Calculated properties

When TaSnS2Se2 (P-1) is calculated with HSE12s, the calculated bandgap is 0.00 eV.